compound	theory	nearest-neighbor Ta distance at the saddle point of the minimum-barrier hop [Å]	height above the topmost atom of the clean surface at the saddle point of the lowest-barrier hop [Å]	net Bader charge at the saddle point of the lowest-energy hopping path [e]	unsigned Hirshfeld spin moment of the adatom in the transition state for the easiest hop [Bohr magnetons]
Pd/Ta(100) (single adatom)	r2SCAN+rVV10	2.53	2.05	-0.79	0.00